Simulation summary

Crystal	Symmetry	Case	experimental value	Method	Remark	Result
ordered Sc₀.₅In₀.₅N	#166	magnesium-on-indium substitution, under -2% of biaxial strain in the (0001) plane ({111} on the underlying cubic axes), 1 in 7	-	PBEsol	-	substitution energy -1.34 eV
PtPdSi	#119	neutral silicon-on-platinum antisite defect, under +3% of biaxial strain in the (001) plane, 24-atom cell, from the pure elements	-	SevenNet-0 (machine-learned potential)	-	formation energy 1.18 eV
ordered Hf₀.₂₅Ti₀.₇₅O₂	#3	neutral interstitial lithium atom, 24-atom cell, from the pure elements	-	PET-OMat-S (machine-learned potential)	-	formation energy -0.99 eV
fluorite-type PtSn₂	-	-	-	AM05	doubtful: it includes the strain energy of another functional's geometry	formation energy -0.47 eV/atom
anti-CdI2-type Ti₂O	-	(10-10) surface, 12.8 Å film	-	PBE	-	work function 3.63 eV
Ti8Al4CN3	P-3m1	Ga substituting for Al (site 1 of 2), 25% Ga	-	r2SCAN+rVV10	-	density of states within about 0.4 eV of the Fermi level 0.416 states/eV per atom
PbSi₂C₃	#186	boron-on-carbon substitution (next to 1 Si), 1 in 18	-	WC	-	calculated gap between filled and empty levels 0.000 eV
ZnAl₂SiO₆	#164	niobium-on-silicon substitution, 1 in 4	-	PBE+D3(BJ)	doubtful: the moment doesn't fit the electron count, so bands are partly filled on this k-mesh	net spin moment of the cell 1.221 μB; largest spin moment on one atom 0.915 μB
ordered Ge₀.₅Si₀.₅O₂	#65	(0 1 0) surface, 15.3 Å film	-	PBEsol	-	calculated smallest direct gap 2.311 eV
zinc-blende BP	F-43m	Ge substituting for P, 1 in 27	-	LDA	doubtful: it includes the strain energy of another functional's geometry	substitution energy 2.29 eV
Pd₄Al₃Ge	#146	-	-	PBEsol	-	volume 14.4 Å³/atom
ferroelectric LiTaO3	R3c	neutral Li-on-Ta antisite, 40-atom cell	-	PBE	-	mean outward shift of the defect site's first shell of neighbours 0.099 Å; largest shift of a host atom 0.332 Å
3C-SiC	-	(1 1 0) surface, 7.7 Å film, hydrogen-capped	bulk SiC (3C, F-43m): band gap = 2.36 eV (298 K)	GLLB-SC	-	calculated band gap 3.53 eV
AlBAs2	R3m	(11-20) surface, 7.4 Å film	-	PET-OMat-S (machine-learned potential)	-	surface energy 0.55 J/m2
ordered Sn₀.₅Ge₀.₅S₂	#88	free-standing 2D crystal, 3 layers	-	r2SCAN+D3(BJ)	-	ionization potential 6.10 eV
SnGeTeSe3	-	sheet	-	PBE	-	density of states within about 0.4 eV of the Fermi level 0.352 states/eV per atom; energy of mixing from SnGeSe4 and SnGeTe4 as such sheets 3.901 meV/atom
WMoTe4	Cm	sheet, 2 layers	-	rVV10	-	cleavage energy 0.46 J/m2
LuScTa₂O₈	#8	-	-	SevenNet-0 (machine-learned potential)	-	bulk modulus 151 GPa
ordered Sn₀.₂₅Si₀.₇₅	#42	(0 1 0) surface, 19.2 Å film, hydrogen-capped	-	PBE	-	electron affinity 3.89 eV
ordered NbS₁.₅Se₀.₅	#156	tantalum-on-niobium substitution (site 4 of 4), 25% Ta	-	GFN1-xTB (tight binding)	-	density of states within about 0.4 eV of the Fermi level 0.929 states/eV per atom
Si	I-43m	P substituting for Si (site 2 of 4), 4.35% P	-	PBE	doubtful	net spin moment of the cell 0.430 μB; largest spin moment on one atom 0.009 μB
Ga5P4As	R3m	(11-20) surface, 7.9 Å film	-	MACE-MPA-0 (machine-learned potential)	-	surface energy 0.68 J/m2
PtSn₄	#68	(0 0 1) surface, 12.7 Å film	-	WC	-	density of states within about 0.2 eV of the Fermi level 0.459 states/eV per atom
CGeSi₁₄	#111	-	-	PBE	-	calculated gap between filled and empty levels 0.099 eV